| formula | case | functional | remark | result |
|---|---|---|---|---|
| isolated neutral La–Hf atom pair | most stable electronic state found, E = 0 for the dissociated atoms | scalar-relativistic r²SCAN | not checked against measurements | potential energy of interaction with the atoms 0.9 Å apart 472.8 eV; potential energy of interaction with the atoms 1 Å apart 298.2 eV |
| isolated neutral Mg–Au atom pair | most stable electronic state found, E = 0 for the dissociated atoms | scalar-relativistic ωB97M-V | not checked against measurements | potential energy of interaction with the atoms 0.6 Å apart 782.4 eV; potential energy of interaction with the atoms 0.7 Å apart 462.6 eV; potential energy of interaction with the atoms 0.8 Å apart 286.1 eV; potential energy of interaction with the atoms 0.9 Å apart 181.9 eV; potential energy of interaction with the atoms 1 Å apart 117.8 eV; potential energy of interaction with the atoms 1.1 Å apart 76.18 eV |